Simulation summary

When the elementary step SiHCl3* → SiCl3* + H* on the Si termination of tetragonal MoSi2(112) at 16.9 nm⁻² F precoverage (cell cross-section 1.24 nm^2) is calculated with rev-vdW-DF2 (remark: the surface itself rearranges; the layer rearranges into a higher form than its reference, and a lower one may exist; may include a further rebuilding of the surface; further bonds break past the saddle), the Si-H distance in the transition state (breaking bond) is 2.34 Å, the magnitude of the transition state's imaginary frequency (rigid slab) is 24 cm-1, the net Bader charge on the adsorbate in the transition state is -0.86 e and the zero-point correction to the forward barrier is -0.04 eV.

We ran rev-vdW-DF2 on the reaction SiH4* + F* → SiH3* + HF* on Si-terminated C49-TiSi2(021) (axes a < c < b) (remark: a lower path, on which other bonds change too, may exist) and found that its Si-H distance in the transition state (breaking bond) is 1.81 Å, its H-F distance in the transition state (forming bond) is 1.31 Å, its magnitude of the transition state's imaginary frequency (rigid slab) is 755 cm-1, its net Bader charge on the adsorbate in the transition state is -0.55 e and its zero-point correction to the forward barrier is -0.11 eV.

When surface decomposition of SiH2CH3* to SiHCH3* + H* on the Si termination of Mo3Si(110) is calculated with rev-vdW-DF2, the Si-H distance in the transition state (breaking bond) is 2.34 Å, the magnitude of the transition state's imaginary frequency (rigid slab) is 400 cm-1, the net Bader charge on the adsorbate in the transition state is -0.33 e and the zero-point correction to the forward barrier is -0.06 eV.

We ran rev-vdW-DF2 on the reaction Si2H6* → SiH3SiH2* + H* on Si-terminated CoSi2(111) precovered with 3.6 CO per nm² (1.12 nm² cell) and found that its Si-H distance in the transition state (breaking bond) is 1.71 Å, its magnitude of the transition state's imaginary frequency (rigid slab) is 405 cm-1, its net Bader charge on the adsorbate in the transition state is -0.15 e and its zero-point correction to the forward barrier is -0.05 eV.

When surface decomposition of SiH2N(CH3)2* to SiHN(CH3)2* + H* on the Si termination of Mo5Si3(110) is calculated with rev-vdW-DF2 (remark: the barrier may be too low, as DFT didn't follow the whole path), the Si-H distance in the transition state (breaking bond) is 1.87 Å, the magnitude of the transition state's imaginary frequency (rigid slab) is 322 cm-1, the net Bader charge on the adsorbate in the transition state is -0.04 e and the zero-point correction to the forward barrier is -0.07 eV.